Computed values

| formula | space group | theory | DOS near EF (about ±0.4 eV) [states/eV per atom] |
|---|---|---|---|
| Hf2SSe7Ti2 | P3m1, #156 | r2SCAN+rVV10 | 0.194 |